PBEsol predicts that Zr<sub>2</sub>N<sub>2</sub>O in I4/mmm has a theoretical energy gap of 1.5 eV.